DFT results

Within ωB97M-V//ωB97X-D3(BJ), gas-phase NiPr2 elimination from SiCl2(NiPr2)⁻ yielding SiCl2⁻ (remark: not checked against measurements) is found to have an energy of dissociation at 0 K of 3.39 eV.
a free-standing (001) film of 6 cation layers cut from tetragonal (P42/nmc) HfO2 (indexed on a 3.6 × 3.6 × 5.2 Å cell, with 1 × (O replaced by NH) on each face per 25 Å² cell) was studied in one-shot HSE06 on r²SCAN+rVV10 orbitals and geometries (remark: not checked against measurements; it may have no barrier to the lower form; only metastable), where its surface formation energy (mean of both faces, relative to the crystal and free NH3 and H2O at 0 K) equals 1.94 J/m², its total energy referenced to the monoclinic (P21/c) bulk crystal and isolated NH3 and H2O at T = 0 K equals 668.1 meV per cation and its reaction energy ΔE per replacement of O with NH on the pristine film, consuming NH3 and releasing H2O (negative if favourable) equals 0.961 eV.
Within ωB97M-V//r²SCAN+rVV10, the reaction [C4H12NSi]* + Ru(C6H6)(chd) → [C4H12NSi]Ru(C6H6)* + chd (Ru(C6H6)(chd) = (benzene)(1,3-cyclohexadiene)ruthenium) at a full inhibitor layer of bis(dimethylamino)dimethylsilane (bound by SiMe2(NMe2)2 + H* → SiC4H12N* + C2H7N; 2.1 per nm²), less one molecule per cell, on non-crystalline SiO2 with 4.1 surface OH groups per square nanometer (supercell area of 1.45 nm²) (remark: not checked against measurements; a spectator ligand has slipped on or left its metal; an unconfirmed saddle; one patch of a glass that a learned potential made; the reference layer relaxed to a lower form; the slab has a lower form) is found to have an energy of the transition state with respect to the separated reactants of 1.98 eV and an activation energy from the adsorbed state of 2.92 eV.
A Cl atom (bonded to Si of the surface; one of 2 alike) of reacted SOCl2 (split into OS (on Si) and 2 × Cl (on Si)) on bare Si(100), with buckled dimers (p(2×2)) (coverage 0.85 per nm²) was studied in PBEsol ΔSCF on r²SCAN+rVV10 geometries (remark: its lab check passed, but had no case like this; other products may be lower), where its Cl 2p3/2 XPS binding energy referred to the vacuum level of the surface before adsorption and calibrated to a single measured peak equals 203.88 eV.
The reaction Mo(CO)6 → Mo(CO)5* + CO* (dissociative adsorption) on clean tungsten (110) surface (surface supercell of 1.13 nm²) was studied in RPBE//r²SCAN+rVV10 (remark: not checked against measurements), where its precursor-state adsorption energy before reaction (negative = bound) equals -1.79 eV and its reaction energy ΔE, separated reactants → product equals -2.56 eV.
Within HSE06, a F interstitial in cuprous oxide (space group Pn-3m) (remark: a lower state may be missing; spin-orbit coupling matters here, and is left out; this method missed its lab check) is found to have a (-1/0) defect level above the top of the valence band of 0.82 eV and a (-1/0) defect level below the bottom of the conduction band of 1.22 eV.
An O atom (bonded to 1 Ga and 2 Zn at 1.84 to 2.01 Å) in gallium zinc oxide (amorphous, 2 Ga per 1 Zn) (defect-free quenched configuration #2) was studied in LAK on r²SCAN geometries (remark: such values missed their lab check; a learned potential made the glass), where its ¹⁷O quadrupole coupling C_Q (eQV_zz/h) equals 4.31 MHz.
The mean line of the regular Si atoms inside the amorphous SiO2 on the channel's upper face in a stack of HfO2/SiO2 (La-doped) on Si(001) was studied in r²SCAN ΔSCF on HSE06 geometries (remark: one small model of the interface; includes this model's interface dipole), where its binding energy of the Si 2p core level from the top of the silicon valence band, calibrated using one experimental line equals 103.16 eV.
Within CCSD(T)//ωB97X-D3(BJ), the electron-induced heterolytic cleavage CBrI → CBr⁺ + I⁻ in the gas phase (remark: not checked against measurements) is found to have a thermodynamic threshold (T = 0 K) of 7.68 eV.
An N atom (bonded to 3 Si at 1.70 to 1.73 Å; 6.1 Å from the defect's centre; 1.9 Å into the amorphous Si4O5N2 from the interface) at a Si vacancy (charge -1; spin moment 1 μB; 1.8 Å into the Si from the interface) in a stack of Si4O5N2 layer on the (001) surface of silicon was studied in HSE06 ΔSCF (remark: atoms' shifts narrowly missed their lab check; one small model of the interface; the mean of any spin-split line), where its N 1s core-level shift (CLS) referenced to the same atom in the defect-free cell equals -0.18 eV.
The reaction [C2F3O2]* + MoCl5 → Cl* + [C2F3O2]MoCl4 at a full inhibitor layer of CF3COOH (bound by CF3COOH + NH2* → C2O2F3* + NH3; 3.4 per nm²), less one molecule per cell, on amorphous Si3N4 with surface densities of 4.3 NH2 and 4.3 NH per nm² (surface cell area 1.16 nm², p = 10 Pa) was studied in transition-state theory on r²SCAN+rVV10 (remark: not checked against measurements; its edge-sharing tetrahedra may be unusually reactive; one patch of a glass that a learned potential made; the slab has a lower form; with estimated vibrations), where its lg(r_net / s⁻¹) per site, competing pathways excluded, T = 250 °C equals -15.0, its lg(r_net / s⁻¹) per site, competing pathways excluded, T = 400 °C equals -11.9 and its lg(r_net / s⁻¹) per site, competing pathways excluded, T = 550 °C equals -9.9.
the gas-phase ligand exchange WH2Cp2 + AlCl3 → WHCp2Cl + AlHCl2 was studied in ωB97M-V//ωB97X-D3(BJ), where its Eckart tunnelling factor κ at 100 °C for the highest TS equals 1, its Eckart tunnelling factor κ at 200 °C for the highest TS equals 1, its Eckart tunnelling factor κ at 300 °C for the highest TS equals 1 and its Eckart tunnelling factor κ at 400 °C for the highest TS equals 1.